First-principles data

Crystal & Symmetry & Case & Theory & Remark & Result & expt. \\
\hline
InGa$_{2}$AsSb$_{2}$ & I$\bar{4}$m2 & Cd$_{In}$ center, 1 in every 5 substituted & HSE06 & doubtful & net spin moment of the cell 1.005 μB & - \\
Ge3Sn2SiN8 & Pm & - & LDA & doubtful: the cell and its end members may not have kept one structure & energy of mixing from Ge3Si3N8 and Ge3Sn3N8 in the P-6 structure 48.39 meV/atom & - \\
ZnLa$_{2}$O$_{4}$ & I4/mmm & - & PBEsol & - & theoretical band gap 0.4 eV & - \\
monoclinic HfO$_{2}$ & P2$_{1}$/c & (001) slab, 7.8 Å thick film & LDA & doubtful: the cells may differ in a second way, such as a distortion that only some of them made, so their differences needn't come from the stated change & theoretical band gap 4.1 eV & bulk HfO2 (monoclinic, P21/c): band gap 5.7 eV \\